Calculated properties

Formula, Symmetry, Case, Method, Remark, Result
MnSe, R-3m, "neutral Mn-on-Se antisite, 28-atom cell, Se-rich", DFT-LDA, doubtful: it includes the strain energy of another functional's geometry, formation energy 3.8 eV
Sc3C2F, "P-3m1, #164", "neutral fluorine vacancy, 24-atom cell, chemical potentials of the pure elements", SevenNet-0 (machine-learned potential), -, formation energy 5.4 eV
Mo2W2NbC5, "P3m1, #156", "neutral tungsten vacancy (site 2 of 2), calculated in a cell of 40 atoms", DFT (PBEsol), -, D(E) averaged from about 0.4 eV below to about 0.4 eV above E_F 0.325 states/eV per atom
D022 VAl3, I4/mmm, -, DFT (PBE), -, mean Fermi velocity ⟨v_F⟩ 2.105 10⁵ m/s
TiVSi2, Pmm2, -, DFT (PBEsol), -, length of lattice vector a 2.795 angstrom; b 4.039 angstrom; c-axis lattice parameter 4.840 angstrom; ρ_calc 4.710 g/cm^3; ⟨d_NN⟩ 2.572 angstrom; Si–neighbour distance averaged over the 12 closest atoms 2.690 angstrom
Co2LiO4, "P2/m, #10", -, DFT (PBEsol), -, maximum site-projected spin moment 0.476 μB
In8PAs7, "R3, #146", "neutral phosphorus antisite on the arsenic site (site 2 of 3), calculated in a cell of 32 atoms", DFT (PBE), -, mean outward displacement of first-shell atoms from the defect site -0.068 angstrom; largest displacement of a host atom 0.087 angstrom
Al4P2AsSb(11-20) surface, "R3m, #160", t_film = 10.0 Å, revPBE+D3(BJ), -, E_vac − E_VBM 4.9 eV
NiB, Cmcm, "(001) surface, 8.9 Å film", DFT (PBEsol), -, D(E) averaged from about 0.2 eV below to about 0.2 eV above E_F 0.286 states/eV per atom
LiH, "I4/mmm, #139", with -1% equibiaxial strain applied parallel to (001), DFT (PBEsol), -, length of lattice vector a 2.787 angstrom; c-axis lattice parameter 4.026 angstrom
TiZrHf2S8, "C2/m, #12", "2D form, 2L", DFT-LDA, -, E_vac − E_VBM 6.3 eV
MnCoSn2O6, R3, -, rigid-ion Morse (force field), not the ground state, isotropic aggregate V_S 3.793 km/s; Debye temperature from elastic wave velocities 556.4 K
NiFe4, "Fmmm, #69", -, DFT (PBE), doubtful, spin polarisation of the electronic states near the Fermi level -26.11 %
AlGaCu(110) surface, "F-43m, #216", t_film = 10.1 Å, PBE+D4, doubtful: it includes the strain energy of another functional's geometry, surface energy σ 1.5 J m⁻²
MoPb2, P6422, "(0001) surface, 10.1 Å film", EAM (force field), -, surface energy σ -0.3 J m⁻²
2H-TaS2, -, "2D form, 1L nanosheet", DFT-LDA, -, E_f -1.3 eV/atom
TaPbSe2, P-6m2, "(11-20) surface, 6.8 Å film", r2SCAN+rVV10, doubtful, D(E) averaged from about 0.2 eV below to about 0.2 eV above E_F 0.264 states/eV per atom
Ge2Si5C, "Pmm2, #25", -, DFT (PBEsol), -, length of lattice vector a 3.705 angstrom; b 7.426 angstrom; c-axis lattice parameter 5.229 angstrom
1T-PtSe2, -, "2D form, 3L", LDA (VWN), doubtful: the gap is so narrow that the bands may be crossed or inverted, calculated lowest direct bandgap 0.622 eV
4H-Au, -, -, DFT (PBEsol), -, D(E) averaged from about 0.4 eV below to about 0.4 eV above E_F 0.283 states/eV per atom
NbTa2B2, "P4/mbm, #127", -, DFT (PBEsol), -, D(E) averaged from about 0.4 eV below to about 0.4 eV above E_F 0.295 states/eV per atom
SnPb4Se5, "C2/m, #12", "gold incorporated on the lead sublattice (site 1 of 2), 1 in every 12 substituted", DFT-LDA, -, calculated occupied-unoccupied gap 0.000 eV
Zn3LiAg4, "Im-3m, #229", -, PET-OMat-S (machine-learned potential), -, E_f -0.1 eV/atom
ZnMg3O4(11-20) surface, "P3m1, #156", t_film = 6.4 Å, DFT-LDA, -, ⟨d_NN⟩ 1.895 angstrom; geometric slab thickness excluding atomic radii 4.816 angstrom; minimum atomic pair distance r_min 1.844 angstrom